We ran r2SCAN+U on manganese difluoride (Pa-3, #205) and found that its CBM effective mass is 0.51 m_e. We ran DFT (r2SCAN) on Na5 O5 Ru1 (C2/m, #12) and found that its CBM effective mass is 0.32 m_e. We ran r2SCAN+rVV10 on C12H12HgI2N2 (P-1, #2) and found that its CBM effective mass is 6.80 m_e. When Cr1 Fe2 O5 (C2/c, #15) is calculated with r2SCAN+U, the CBM effective mass is 24.00 m_e. When Cl6 Cs2 Hg1 Pd1 (I4/mmm, #139) is calculated with r2SCAN+rVV10, the CBM effective mass is 0.81 m_e. We ran r2SCAN+U on Ac1 Ni1 O6 Os1 (P312, #149) and found that its CBM effective mass is 3.10 m_e. When Ca1 Fe4 O16 P4 (P-1, #2) is calculated with r2SCAN+U, the CBM effective mass is 44.00 m_e. When C15H15Br2NO4 (P-1, #2) is calculated with r2SCAN+rVV10, the CBM effective mass is 18.00 m_e. When Cl5 Cs1 Pu1 (C2/c, #15) is calculated with r2SCAN+rVV10, the CBM effective mass is 24.00 m_e. When Mn1 O6 Si2 Zn1 (C2/c, #15) is calculated with r2SCAN+U, the CBM effective mass is 0.47 m_e. When O6 Ru2 Sr1 (P63/mcm, #193) is calculated with DFT (r2SCAN), the CBM effective mass is 4.70 m_e. We ran DFT (r2SCAN) on Cu1 O8 W2 Zn1 (P1, #1) and found that its CBM effective mass is 17.00 m_e. We ran r2SCAN+rVV10 on Sr2YPaAs4 (P2/m) and found that its CBM effective mass is 0.45 m_e. When Br4 O1 Pb1 V1 (C2, #5) is calculated with r2SCAN+U+rVV10, the CBM effective mass is 4.00 m_e. When C7H6CuMo2N4O7 (P-1, #2) is calculated with r2SCAN+rVV10, the CBM effective mass is 27.00 m_e. When HgAu2F8 (P4/mcc) is calculated with DFT (r2SCAN), the CBM effective mass is 1.40 m_e. When Ag6 Br5 F1 (P3m1, #156) is calculated with r2SCAN+rVV10, the CBM effective mass is 0.33 m_e. We ran r2SCAN+rVV10 on C10H8F3LiN4O (P-1, #2) and found that its CBM effective mass is 19.00 m_e. We ran DFT (r2SCAN) on La1 Mo1 O5 (P21/c, #14) and found that its CBM effective mass is 3.20 m_e. We ran r2SCAN+U on F3 O1 W1 (P212121, #19) and found that its CBM effective mass is 1.40 m_e. When Ba7 Cl4 Co1 O21 V6 (Cmcm, #63) is calculated with r2SCAN+U, the CBM effective mass is 15.00 m_e. When CuScTe2 (P-421m) is calculated with r2SCAN+rVV10, the CBM effective mass is 0.76 m_e. When As1 Cu1 Mg1 (P4/nmm, #129) is calculated with DFT (r2SCAN), the CBM effective mass is 0.40 m_e. We ran r2SCAN+rVV10 on Cu1 S3 Sb1 (R-3, #148) and found that its CBM effective mass is 0.14 m_e. When F6 Fr1 Hg1 Na1 (P312, #149) is calculated with DFT (r2SCAN), the CBM effective mass is 27.00 m_e. We ran DFT (r2SCAN) on stannite CZGS and found that its CBM effective mass is 0.20 m_e. We ran r2SCAN+rVV10 on C6H6O4 (P21/m) and found that its CBM effective mass is 5.30 m_e. When CsK2Tl3F6 (C2/m) is calculated with DFT (r2SCAN), the CBM effective mass is 0.84 m_e. When H6 Mn1 O6 Sr2 (P21/c, #14) is calculated with r2SCAN+U, the CBM effective mass is 0.44 m_e. When F5 Ga1 K2 (C2/m, #12) is calculated with DFT (r2SCAN), the CBM effective mass is 0.60 m_e. We ran r2SCAN+rVV10 on Cl6 Na1 Rb3 Tl2 (C2/m, #12) and found that its CBM effective mass is 0.66 m_e. We ran DFT (r2SCAN) on Cu1 Pt2 S4 (P2/m, #10) and found that its CBM effective mass is 0.32 m_e.